First-principles data

Q: What does r2SCAN, from the optical spectrum give for MnCoP in Pnma, #62?
A: The plasma energy of the free electrons is 2.14 eV.

Q: What does r2SCAN give for Sc5As2 (311) in C2/c, #15?
A: The surface energy is 1.2 J/m2.

Q: What does r2SCAN give for ordered Sc1.5Al0.5N in Cmcm, #63 (remark: the magnetic order is undecided)?
A: The net moment is 0.1 μB/atom.

Task: estimate the r2SCAN result for LiMg8Au6 (21-31) in R-3, #148.
Answer: surface energy 0.9 J/m2

Task: estimate the r2SCAN+U, by a search for non-collinear orders result for Y2MnFeO6 in P21/c, #14.
Answer: net moment with spins free to turn 0.00 μB per formula unit

Task: estimate the r2SCAN result for Dy4Tl5 in P63/mcm, #193.
Answer: width of the hyperbolic range of photon energy 0.00 eV, chroma C* 6, lightness L* 83, redness a* -1, yellowness b* 6 and least plasma energy over polarisations 2.43 eV

Q: What does HSE06+D3 give for CuIn3Sb2Te2 in P-4m2, #115?
A: The computed band gap is 0.7 eV.

Q: What does anisotropic Eliashberg theory in r2SCAN give for InTi4N3 in P63/mmc, #194?
A: The superconducting temperature by anisotropic Eliashberg theory in r2SCAN, with any correction for spin-orbit coupling is 0.0 K.

Task: estimate the r2SCAN+U result for Ca3MgFe2(CO3)6 in P-1, #2.
Answer: shear modulus 38 GPa and Young's modulus 101 GPa

Task: estimate the r2SCAN result for Y7ScO12 in C2/c (remark: without LO-TO splitting).
Answer: top optical phonon 601 cm-1

Q: What does r2SCAN give for AcRh2Sn2 in P4/nmm, #129?
A: The depth of absorption at 30.4 nm by TDDFT is 16.4 nm, the depth of absorption at 58.4 nm by TDDFT is 10.3 nm, the reflectance at 30.4 nm by TDDFT is 0.73 % and the reflectance at 58.4 nm by TDDFT is 5.5 %.

Q: What does HSE06 give for Mg2HgSe3 in Cc, #9 (temperature: 300)?
A: The lattice thermal conductivity along c at 300 K by the Boltzmann equation in HSE06 is 2.06 W/(m K).

Task: estimate the r2SCAN result for Nb3As in P42/n, #86.
Answer: density 8.46 g/cm³, energy above competing phases -29 meV/atom, cohesive energy 6.05 eV/atom and states at Fermi level 0.60 per eV per atom

Task: estimate the an optimally tuned hybrid (PBE-based) result for AlSiCN in P3m1, #156.
Answer: computed excess of the least direct gap over the band gap, by the optimally tuned hybrid 0.95 eV, tuned share of exact exchange at short range 25.9 % and spread of the Wannier function that it's tuned on 1.86 Å²

Task: estimate the r2SCAN result for Fe3ZnC in R-3m, #166.
Answer: volume 11 Å³/atom

Task: estimate the r2SCAN result for Pr12Ni6Sb in Im-3, #204.
Answer: volume 27 Å³/atom